First-principles data

Task: estimate the r2SCAN+rVV10 result for the reaction Si-H* + SiH3(NSi2H6) → Si-SiH3* + disilazane (ligand exchange on a hydrogen-ended surface) on Si(100)-(2×1):H (one H per dimer atom) (1.18 nm² cell) (remark: not checked against measurements).
Answer: barrier height ΔE‡ referenced to the adsorbed reactant state 1.67 eV, E_TS relative to the separated reactants 1.22 eV, reverse barrier height measured from the adsorbed product state 1.28 eV and overall energy barrier including desorption (largest rise from any state to a subsequent one) 1.67 eV

Task: estimate the HSE06-D3(BJ)//r2SCAN+rVV10 result for the reaction O-H* + MoO2Br2 → O-MoOBr2(OH)* on amorphous SiO2 surface bearing 4.1 OH groups per nm² (1.45 nm² cell) (remark: r2SCAN+rVV10 missed its lab check on barriers; one patch of a glass that a learned potential made; the slab has a lower form).
Answer: transition-state energy relative to the adsorbed state 0.89 eV and TS energy relative to separated reactants -0.25 eV